compound & symmetry & system & method & result \\
\hline
rhombohedral Sc$_3$S$_2$ & R$\bar{3}$m & +1.2% uniaxial strain along [0001] & SCAN+rVV10 & electronic density of states near the Fermi level (within about 0.2 eV) 0.845 states/eV per atom \\
cubic MgPdCuGa & F$\bar{4}$3m & on the lattice of MgPdCuSi & DFT-PBEsol & electronic density of states near the Fermi level (within about 0.2 eV) 0.289 states/eV per atom; mean magnitude of the group velocity on the Fermi surface 11.04 10⁵ m/s \\
NbV2 & Fd-3m & - & PBEsol+SOC & electronic density of states near the Fermi level (within about 0.2 eV) 1.507 states/eV per atom \\
trigonal SrIrRhSe$_6$ & P312 & - & DFT (LDA) & electronic density of states near the Fermi level (within about 0.2 eV) 0.394 states/eV per atom \\
LiCu3 & Pm-3m & +1.2% shear strain between [110] and [001] & LAK & electronic density of states near the Fermi level (within about 0.2 eV) 0.348 states/eV per atom; strain energy 0.221 meV per atom; shear component of the stress tensor 0.552 GPa \\
orthorhombic Ag$_2$GeSSe$_2$ & Imm2 & - & optB88-vdW & electronic density of states near the Fermi level (within about 0.2 eV) 0.197 states/eV per atom \\
tetragonal Gd$_2$AsN & P4/mmm & - & DFT-r2SCAN & electronic density of states near the Fermi level (within about 0.2 eV) 0.047 states/eV per atom; spin polarisation near the Fermi level 80.61 %; largest local magnetic moment (spin contribution) 6.795 μB \\
Fe5Ir & Cmmm & - & DFT-r2SCAN & electronic density of states near the Fermi level (within about 0.2 eV) 0.524 states/eV per atom; spin polarisation near the Fermi level -42.40 %; largest local magnetic moment (spin contribution) 2.915 μB \\